formula	space group	case	method	remark	result
GaInSTe	Pm	neutral Ga-on-In antisite defect (next to 1 In and 3 S), simulation box of 32 atoms	GGA-PBEsol	-	mean radial displacement of the defect's first coordination shell (positive outward) -0.147 Å; maximum host-atom displacement 0.200 Å
ZrSn3S7Se	P3m1	neutral Sn vacancy (site 2 of 3), 36-atom cell	r2SCAN+D3(BJ)	-	mean radial displacement of the defect's first coordination shell (positive outward) 0.184 Å; maximum host-atom displacement 0.898 Å
Al4B3GaN8	Cm	neutral Al-site vacancy (site 4 of 4), simulation box of 32 atoms	HSE	-	mean radial displacement of the defect's first coordination shell (positive outward) 0.048 Å; maximum host-atom displacement 0.116 Å
Al2Sc3Zn9	C2/m	neutral Al-site vacancy, simulation box of 28 atoms	r²SCAN	-	mean radial displacement of the defect's first coordination shell (positive outward) -0.073 Å; maximum host-atom displacement 0.381 Å
cubic inverse perovskite Ba3NSn	-	neutral N-site vacancy, simulation box of 40 atoms	r²SCAN	-	mean radial displacement of the defect's first coordination shell (positive outward) 0.270 Å; maximum host-atom displacement 0.270 Å
trigonal tellurium	-	neutral vacancy, simulation box of 27 atoms	GGA-PBEsol	-	mean radial displacement of the defect's first coordination shell (positive outward) -0.143 Å; maximum host-atom displacement 0.190 Å
AuCo2Zr3	P4/mmm	neutral Zr-on-Co antisite defect, simulation box of 24 atoms	GGA-PBEsol	-	mean radial displacement of the defect's first coordination shell (positive outward) 0.055 Å; maximum host-atom displacement 0.134 Å
Nb2NiSi2	Immm	neutral Ni-on-Nb antisite defect, simulation box of 35 atoms	r²SCAN	-	mean radial displacement of the defect's first coordination shell (positive outward) -0.013 Å; maximum host-atom displacement 0.122 Å
Ni2Pt2W	C2/m	neutral Ni-site vacancy, simulation box of 30 atoms	r²SCAN	-	mean radial displacement of the defect's first coordination shell (positive outward) -0.018 Å; maximum host-atom displacement 0.089 Å
HfRuFeGa	F-43m	neutral Hf-on-Ru antisite, 32-atom cell	r²SCAN	doubtful	mean radial displacement of the defect's first coordination shell (positive outward) 0.136 Å; maximum host-atom displacement 0.152 Å
Cu2MnS4Si	I-42m	neutral Cu-on-Si antisite defect, simulation box of 32 atoms	r²SCAN	-	mean radial displacement of the defect's first coordination shell (positive outward) 0.103 Å; maximum host-atom displacement 0.115 Å
Hf3Pt2NiAl3	P31m	neutral Pt-on-Hf antisite, 27-atom cell	r²SCAN	-	mean radial displacement of the defect's first coordination shell (positive outward) -0.049 Å; maximum host-atom displacement 0.428 Å
CoFe4NiPd2	P4/mmm	neutral Fe-on-Ni antisite defect, simulation box of 32 atoms	GGA-PBEsol	-	mean radial displacement of the defect's first coordination shell (positive outward) 0.018 Å; maximum host-atom displacement 0.026 Å
CoMn3Si2V2	R3m	neutral Mn-site vacancy (site 1 of 3), simulation box of 32 atoms	r²SCAN	-	mean radial displacement of the defect's first coordination shell (positive outward) -0.071 Å; maximum host-atom displacement 0.099 Å
LaPt2Al3	P6/mmm	neutral Pt-on-Al antisite, 36-atom cell	r²SCAN	-	mean radial displacement of the defect's first coordination shell (positive outward) 0.025 Å; maximum host-atom displacement 0.170 Å
B4GaP4Sb	Imm2	neutral B-site vacancy (site 3 of 4), simulation box of 50 atoms	r²SCAN	-	mean radial displacement of the defect's first coordination shell (positive outward) 0.055 Å; maximum host-atom displacement 0.112 Å
Al5In3N6P2	P3m1	neutral Al-site vacancy (site 1 of 5), simulation box of 64 atoms	r²SCAN	doubtful: the result may have an error that comes from the set-up or the analysis	mean radial displacement of the defect's first coordination shell (positive outward) 0.303 Å
AgHg2I5	P1	neutral Hg-on-I antisite defect (site 4 of 5), simulation box of 32 atoms	GGA-PBEsol	-	mean radial displacement of the defect's first coordination shell (positive outward) 0.167 Å; maximum host-atom displacement 0.839 Å
GeO8Ti3	P-4m2	neutral Ge-site vacancy, simulation box of 48 atoms	r²SCAN	-	mean radial displacement of the defect's first coordination shell (positive outward) 0.081 Å; maximum host-atom displacement 0.303 Å
AlGa4PSb4	Imm2	neutral Ga-site vacancy (site 1 of 4), simulation box of 30 atoms	r²SCAN	-	mean radial displacement of the defect's first coordination shell (positive outward) -0.281 Å; maximum host-atom displacement 0.295 Å
AsGa3PSb	P-4m2	neutral P-on-As antisite defect, simulation box of 24 atoms	r²SCAN	-	mean radial displacement of the defect's first coordination shell (positive outward) -0.061 Å; maximum host-atom displacement 0.068 Å
Cu5In2Ti	P4/mmm	neutral Cu-on-In antisite defect (14-fold site), simulation box of 32 atoms	r²SCAN	-	mean radial displacement of the defect's first coordination shell (positive outward) -0.097 Å; maximum host-atom displacement 0.164 Å
BiInNi2O6	R3	neutral In-site vacancy, simulation box of 40 atoms	r²SCAN	-	mean radial displacement of the defect's first coordination shell (positive outward) 0.150 Å; maximum host-atom displacement 0.222 Å
Al8CoZr2	P4/mmm	neutral Al-site vacancy (site 2 of 3), simulation box of 33 atoms	r²SCAN	-	mean radial displacement of the defect's first coordination shell (positive outward) -0.028 Å; maximum host-atom displacement 0.052 Å
Co12NbTaW2	P3m1	neutral Co-site vacancy (next to 8 Co, 2 Nb, 1 Ta and 1 W), simulation box of 48 atoms	r²SCAN	-	mean radial displacement of the defect's first coordination shell (positive outward) -0.020 Å; maximum host-atom displacement 0.086 Å
In3N8Sc2Y3	Cm	neutral N-site vacancy (site 8 of 8), simulation box of 32 atoms	r²SCAN	-	mean radial displacement of the defect's first coordination shell (positive outward) 0.037 Å; maximum host-atom displacement 0.062 Å
BiO6Ru2	P-31m	neutral O-site vacancy, simulation box of 27 atoms	r²SCAN	-	mean radial displacement of the defect's first coordination shell (positive outward) -0.116 Å; maximum host-atom displacement 0.282 Å
Al8Au4CaSi	P4mm	neutral Au-site vacancy (site 1 of 4), simulation box of 28 atoms	r²SCAN	-	mean radial displacement of the defect's first coordination shell (positive outward) -0.134 Å; maximum host-atom displacement 0.142 Å
Ru6Si5Ti	C2/m	neutral Si-site vacancy (site 3 of 3), simulation box of 36 atoms	r²SCAN	-	mean radial displacement of the defect's first coordination shell (positive outward) 0.048 Å; maximum host-atom displacement 0.102 Å
Mo3Se8V	Pmm2	neutral Se-site vacancy (site 2 of 4), simulation box of 24 atoms	r2SCAN+rVV10	-	mean radial displacement of the defect's first coordination shell (positive outward) 0.042 Å; maximum host-atom displacement 0.118 Å
As2NbSi2Ti	P4mm	neutral Nb-on-Ti antisite defect, simulation box of 24 atoms	r²SCAN	-	mean radial displacement of the defect's first coordination shell (positive outward) 0.017 Å; maximum host-atom displacement 0.019 Å
AgO8W2Y	C2/m	neutral O-site vacancy (site 3 of 5), simulation box of 24 atoms	r²SCAN	-	mean radial displacement of the defect's first coordination shell (positive outward) 0.308 Å; maximum host-atom displacement 1.668 Å